Q: What does HSE06 on r2SCAN geometries give for a Zn atom (bonded to 4 O at 1.88 to 2.27 Å) in a-InGaZnO₄ at a low density of 5.53 g/cm³ (sample 5, generated by quenching, no defect introduced) (remark: such values missed their lab check; a learned potential made the glass)?
A: The C_Q(⁶⁷Zn) is 36.7 MHz.